rhombohedral ScHf2Ru4Al (R-3m, rhombohedral) was studied in DFT-r2SCAN, where its shortest Hf–Ru bond length equals 2.63 Å, its shortest Ru–Al bond length equals 2.67 Å and its shortest Sc–Ru bond length equals 2.74 Å.